DFT results

orthorhombic W3Zr2Si4 (Pnma) | r2SCAN | spin polarization P of the electric current (P < 0 for minority spin) 0.00 % | lowest plasma frequency ωp along any direction 1.91 eV | maximum plasma frequency over all directions 3.24 eV | resistivity scaling figure of merit ρ0 × λ 22.8 10⁻¹⁶ Ω m² | ρ0λ along the optimal transport axis 14.9 10⁻¹⁶ Ω m² | product of bulk resistivity and mean free path along the least favourable axis 40.2 10⁻¹⁶ Ω m²
orthorhombic PrOS (Cmce), (311) slab | r2SCAN | γ_surf 0.77 J/m²